Relaxed structures from a DFT study of Ca on Al's site next to a vacancy of Al in Al2O3 (R-3c)

They can include metastable forms and reference structures, such as a clean host or a free molecule. Learned potentials proposed many of the starting structures, and made any amorphous part.

A periodic cell (Al74CaO114, charge -2), relaxed in r2SCAN:
189
Lattice="4.7594 10.9914 -4.332 7.1392 -9.6175 -4.332 -11.8986 -1.3739 -4.332" pbc="T T T"
O 1.665 0.073 -11.976
O -0.722 -1.503 -11.923
O -0.929 1.367 -11.826
Al 0.042 -0.039 -11.146
Al 0 2.751 -10.924
Al 0.012 -2.779 -10.608
Al -2.399 1.331 -10.585
Al 2.446 1.351 -10.632
O 0.837 4.095 -9.995
O 0.746 1.213 -9.92
O -1.632 2.85 -9.867
O -1.629 -5.371 -9.779
O 0.935 -4.138 -9.766
O -1.642 -2.853 -9.763
O 3.116 -2.875 -9.755
O 0.757 -1.304 -9.776
O 3.311 -0.035 -9.759
O 3.175 2.795 -9.826
O -3.828 4.12 -9.762
O -3.834 -4.123 -9.748
O -4.033 -1.261 -9.728
O 5.491 -1.257 -9.74
O -1.451 -0.009 -9.704
O -4.035 1.253 -9.736
O 5.486 1.26 -9.732
O -1.636 5.397 -9.714
Al -4.738 -5.652 -8.907
Al -0.011 -5.495 -8.908
Al -2.363 -1.38 -8.901
Al 2.408 -1.408 -8.911
Al 7.134 -1.354 -8.879
Al -4.72 2.763 -8.911
Al 4.733 2.781 -8.917
Al -2.376 6.856 -8.89
Al 0.07 -0.026 -8.553
Al -4.743 8.244 -8.461
Al -2.401 -4.128 -8.445
Al 2.371 -4.143 -8.435
Al -4.765 0.008 -8.428
Al 4.746 0.008 -8.427
Al 9.517 0.024 -8.422
Al -2.176 4.066 -8.435
Ca 2.067 3.893 -8.206
O -0.905 -9.657 -7.61
O -0.725 -6.748 -7.604
O -3.299 -5.481 -7.63
O 1.45 -5.498 -7.594
O -5.492 -4.21 -7.569
O -0.727 -4.212 -7.62
O 4.018 -4.224 -7.58
O 1.654 -2.675 -7.586
O -3.104 -2.615 -7.587
O 6.417 -2.628 -7.55
O -5.685 -1.358 -7.579
O -0.904 -1.356 -7.599
O 3.853 -1.399 -7.582
O 8.6 -1.353 -7.569
O 1.675 -0.207 -7.604
O -3.093 -0.081 -7.572
O 6.395 -0.116 -7.567
O -5.471 1.49 -7.569
O 3.953 1.468 -7.58
O 8.797 1.471 -7.551
O -3.226 2.725 -7.604
O 6.243 2.699 -7.592
O -5.458 4.005 -7.585
O 4.181 3.985 -7.554
O 8.769 4.002 -7.604
O -7.854 5.599 -7.597
O -3.075 5.589 -7.582
O -5.665 6.856 -7.6
O -0.938 6.922 -7.561
O -3.113 8.126 -7.583
O -3.101 -8.377 -7.518
O -5.536 -6.75 -7.535
O -0.346 1.447 -7.532
O 0.943 2.184 -7.538
O 1.556 5.831 -7.528
O -0.706 4.075 -7.41
Al -7.19 -6.874 -6.756
Al -0.012 -2.748 -6.755
Al -4.721 5.495 -6.767
Al 4.765 5.487 -6.763
Al 2.366 -6.867 -6.736
Al -2.355 -6.84 -6.706
Al 4.773 -2.758 -6.726
Al -4.764 -2.733 -6.737
Al 9.52 -2.743 -6.746
Al -7.144 1.369 -6.735
Al 7.142 1.359 -6.745
Al -0.029 5.583 -6.695
Al -2.368 9.61 -6.749
Al 2.352 1.206 -6.641
Al -2.514 1.368 -6.621
Al -0.015 -5.488 -6.261
Al 4.749 -5.496 -6.262
Al -4.786 -5.446 -6.292
Al -2.374 -1.38 -6.261
Al 2.375 -1.444 -6.262
Al -9.519 2.756 -6.269
Al -4.795 2.771 -6.252
Al 4.766 2.758 -6.281
Al -2.381 6.877 -6.258
Al 2.361 6.904 -6.258
Al 7.144 6.862 -6.259
Al 2.377 -9.598 -6.228
Al -7.157 -1.378 -6.241
Al 7.145 -1.39 -6.229
Al -0.08 2.84 -6.119
O 5.592 -6.863 -5.534
O -1.649 -5.553 -5.488
O 7.915 -5.536 -5.539
O 3.047 2.639 -5.505
O 3.118 -8.128 -5.417
O 0.928 -6.864 -5.429
O 3.092 -5.596 -5.429
O -8.78 -4.02 -5.423
O -4.032 -3.981 -5.423
O 0.729 -4.008 -5.425
O 5.49 -4.015 -5.407
O 3.306 -2.766 -5.413
O -6.219 -2.736 -5.406
O -1.461 -2.742 -5.425
O -8.798 -1.49 -5.436
O -4.033 -1.455 -5.426
O 0.718 -1.493 -5.428
O 5.486 -1.482 -5.405
O -6.416 0.113 -5.425
O -1.663 0.132 -5.442
O 3.095 0.059 -5.404
O -8.602 1.377 -5.413
O -3.885 1.391 -5.396
O 5.663 1.372 -5.415
O -6.422 2.64 -5.425
O -1.7 2.618 -5.396
O -4.022 4.233 -5.428
O 5.516 4.223 -5.387
O 0.784 4.254 -5.421
O -1.459 5.539 -5.365
O 3.311 5.492 -5.439
O 5.497 6.748 -5.422
O 0.718 6.796 -5.366
O 3.108 8.364 -5.412
O 0.917 9.636 -5.396
O 0.905 1.366 -5.315
Al 4.871 -8.148 -4.57
Al -2.377 -4.156 -4.578
Al 2.375 -4.136 -4.572
Al -4.781 0.005 -4.552
Al -0.017 -0.009 -4.551
Al 4.75 -0.005 -4.563
Al -9.652 0.053 -4.585
Al 2.399 4.125 -4.556
Al 4.764 8.233 -4.588
Al -2.384 4.152 -4.547
Al 2.381 -6.899 -4.105
Al -0.006 -2.755 -4.102
Al 4.785 -2.76 -4.089
Al -4.74 -2.735 -4.087
Al -7.174 1.361 -4.088
Al 4.779 5.485 -4.114
Al -2.374 1.399 -4.005
Al 2.324 1.376 -4.025
Al 0.011 5.507 -4.046
O 1.666 -5.389 -3.255
O -0.917 -4.116 -3.256
O 3.832 -4.111 -3.251
O 1.648 -2.869 -3.259
O -3.101 -2.766 -3.254
O -0.739 -1.267 -3.26
O 4.039 -1.268 -3.252
O 1.462 -0.059 -3.277
O 4.016 1.27 -3.268
O -3.159 2.884 -3.287
O 1.669 2.881 -3.255
O -0.928 4.123 -3.279
O 3.86 4.114 -3.271
O 1.69 5.419 -3.294
O -5.481 -1.252 -3.246
O -3.308 0.025 -3.239
O -0.738 1.246 -3.247
O -5.509 1.262 -3.248
Al 2.384 -1.385 -2.416
Al -2.38 -1.343 -2.396
Al -0.002 2.749 -2.192
Al 0.01 -0.01 -1.935
O 0.765 1.404 -1.203
O 0.919 -1.411 -1.107
O -1.64 -0.105 -1.062

A periodic cell (Al74CaO114, charge -3, net moment 1 μB), relaxed in r2SCAN:
189
Lattice="4.7594 10.9914 -4.332 7.1392 -9.6175 -4.332 -11.8986 -1.3739 -4.332" pbc="T T T"
O -0.725 -1.501 -11.918
O 1.655 0.082 -11.949
O -0.925 1.369 -11.818
Al 0.029 -0.043 -11.092
Al -0.005 2.756 -10.913
Al 0.009 -2.762 -10.595
Al -2.401 1.333 -10.585
Al 2.437 1.363 -10.612
O 0.84 4.108 -10.014
O 0.73 1.249 -9.882
O -1.643 2.861 -9.878
O -1.627 -5.373 -9.786
O -3.835 -4.129 -9.757
O 0.933 -4.129 -9.764
O -1.647 -2.856 -9.762
O 3.106 -2.859 -9.75
O 0.733 -1.28 -9.762
O 3.202 2.806 -9.842
O -3.833 4.125 -9.768
O -4.031 -1.268 -9.733
O 5.489 -1.256 -9.738
O -1.464 -0.013 -9.721
O 3.307 -0.022 -9.748
O -4.032 1.254 -9.735
O 5.496 1.257 -9.738
O -1.646 5.403 -9.724
Al -4.738 -5.655 -8.916
Al -0.004 -5.495 -8.919
Al -2.36 -1.377 -8.89
Al 2.367 -1.382 -8.907
Al 7.136 -1.359 -8.88
Al -4.718 2.767 -8.903
Al 4.748 2.77 -8.912
Al -2.38 6.856 -8.885
Al -2.398 -4.125 -8.452
Al 0.001 0.113 -8.459
Al 2.381 -4.132 -8.437
Al -4.761 0.004 -8.422
Al 4.753 0 -8.426
Al 9.519 0.025 -8.421
Al -2.19 4.061 -8.443
Al -4.752 8.253 -8.447
Ca 2.14 3.997 -8.267
O -0.909 -9.653 -7.61
O -0.719 -6.744 -7.613
O -3.298 -5.479 -7.644
O 1.456 -5.492 -7.596
O -5.494 -4.207 -7.572
O -0.722 -4.211 -7.626
O 4.02 -4.221 -7.583
O 1.649 -2.662 -7.585
O -3.11 -2.63 -7.585
O 6.414 -2.632 -7.556
O -5.689 -1.364 -7.578
O -0.921 -1.365 -7.59
O 3.842 -1.39 -7.58
O 8.603 -1.356 -7.572
O 1.65 -0.174 -7.589
O -3.121 -0.111 -7.568
O 6.403 -0.122 -7.568
O -5.478 1.486 -7.574
O 4.014 1.46 -7.569
O 8.798 1.473 -7.556
O -3.263 2.744 -7.606
O 6.265 2.701 -7.59
O -5.471 4.012 -7.584
O 8.771 4.005 -7.61
O -7.857 5.601 -7.597
O -3.083 5.595 -7.583
O -5.669 6.861 -7.594
O -0.943 6.92 -7.558
O -3.118 8.132 -7.576
O -3.103 -8.376 -7.513
O -5.539 -6.746 -7.542
O 1.265 2.321 -7.466
O 4.21 3.982 -7.547
O -0.706 4.075 -7.461
O 1.543 5.868 -7.53
O -0.754 1.372 -7.442
Al -7.192 -6.87 -6.761
Al -0.018 -2.739 -6.76
Al 9.519 -2.748 -6.751
Al -4.729 5.493 -6.763
Al 4.772 5.491 -6.757
Al 2.377 -6.866 -6.744
Al -2.355 -6.834 -6.73
Al 4.768 -2.756 -6.732
Al -4.764 -2.732 -6.736
Al -7.14 1.372 -6.737
Al -2.413 1.366 -6.699
Al 7.15 1.353 -6.741
Al -0.032 5.551 -6.698
Al -2.37 9.617 -6.746
Al 2.405 1.233 -6.642
Al -0.005 -5.484 -6.271
Al 4.755 -5.497 -6.275
Al -4.793 -5.442 -6.298
Al -2.38 -1.372 -6.254
Al 2.368 -1.429 -6.26
Al -0.067 2.738 -6.289
Al -9.518 2.751 -6.281
Al -4.76 2.757 -6.262
Al 4.79 2.758 -6.272
Al -2.386 6.878 -6.255
Al 2.355 6.909 -6.255
Al 7.142 6.866 -6.26
Al 2.384 -9.598 -6.237
Al -7.16 -1.375 -6.236
Al 7.146 -1.393 -6.234
O 5.595 -6.859 -5.532
O -1.647 -5.528 -5.507
O 7.919 -5.54 -5.543
O 3.1 2.627 -5.455
O 3.121 -8.125 -5.42
O 0.933 -6.863 -5.432
O 3.096 -5.593 -5.434
O -8.784 -4.018 -5.418
O -4.038 -3.98 -5.425
O 0.731 -4.008 -5.426
O 5.488 -4.013 -5.408
O 3.303 -2.761 -5.415
O -6.227 -2.737 -5.402
O -1.461 -2.742 -5.423
O -8.8 -1.489 -5.423
O -4.043 -1.465 -5.424
O 0.718 -1.5 -5.421
O 5.488 -1.483 -5.407
O -6.411 0.114 -5.423
O -1.687 0.089 -5.372
O 3.114 0.055 -5.402
O -8.6 1.378 -5.41
O -3.855 1.38 -5.42
O 5.677 1.368 -5.409
O -6.407 2.64 -5.429
O -1.677 2.629 -5.393
O -4.02 4.24 -5.429
O 0.762 4.228 -5.448
O 5.523 4.229 -5.384
O -1.464 5.537 -5.373
O 3.307 5.488 -5.445
O 0.716 6.792 -5.364
O 5.493 6.752 -5.423
O 3.108 8.364 -5.408
O 0.919 9.635 -5.396
O 0.918 1.333 -5.318
Al 4.878 -8.146 -4.57
Al -2.382 -4.128 -4.58
Al 2.378 -4.134 -4.575
Al -4.765 0.014 -4.564
Al -0.02 -0.008 -4.551
Al 4.756 -0.005 -4.557
Al -9.654 0.055 -4.573
Al -2.365 4.13 -4.566
Al 2.376 4.111 -4.578
Al 4.762 8.235 -4.579
Al 2.386 -6.897 -4.111
Al -0.004 -2.753 -4.101
Al 4.785 -2.758 -4.093
Al -4.748 -2.733 -4.082
Al -7.168 1.36 -4.093
Al -2.364 1.395 -4.053
Al 0.008 5.491 -4.064
Al 4.772 5.482 -4.109
Al 2.322 1.371 -4.033
O 1.67 -5.386 -3.258
O -0.917 -4.118 -3.257
O 3.831 -4.108 -3.255
O 1.649 -2.869 -3.255
O -3.1 -2.75 -3.258
O 1.469 -0.063 -3.267
O -5.506 1.267 -3.254
O 4.017 1.262 -3.255
O -3.154 2.879 -3.294
O 1.667 2.876 -3.256
O -0.929 4.129 -3.269
O 3.856 4.115 -3.267
O 1.687 5.413 -3.304
O -0.728 -1.276 -3.242
O 4.039 -1.273 -3.247
O -5.484 -1.25 -3.246
O -3.313 0.032 -3.233
O -0.737 1.243 -3.238
Al 2.385 -1.385 -2.407
Al -2.377 -1.332 -2.398
Al -0.002 2.745 -2.203
Al 0.013 -0.007 -1.934
O 0.768 1.405 -1.198
O 0.92 -1.408 -1.095
O -1.638 -0.104 -1.058
